Simulation summary

monoclinic GaAl$_{7}$N$_{8}$ in Cm, no. 8, cobalt-on-aluminum substitution, ordered compound, not a random alloy, Wyckoff site 2a, 4 × N at d$_{avg}$ = 1.90 Å by DFT (r2SCAN) => Q$_{Bader}$(Co), q = +2 1.32 e, Q$_{Bader}$(Co), q = 0 1.34 e, Q$_{Bader}$(Co), q = -1 1.08 e
3C-SiC in F$\bar{4}$3m, no. 216, cobalt-on-carbon substitution by DFT (r2SCAN) => Q$_{Bader}$(Co), q = +2 -0.53 e, Q$_{Bader}$(Co), q = +1 -1.03 e
cubic BP, cobalt-on-boron substitution by DFT (r2SCAN) (remark: this charge state isn't settled) => Q$_{Bader}$(Co), q = 0 0.09 e, Q$_{Bader}$(Co), q = -1 0.05 e
orthorhombic HfZrO$_{4}$ in Cmmm, no. 65, cobalt-on-zirconium substitution by DFT (r2SCAN) (remark: this charge state isn't settled) => Q$_{Bader}$(Co), q = +3 1.85 e, Q$_{Bader}$(Co), q = -1 1.76 e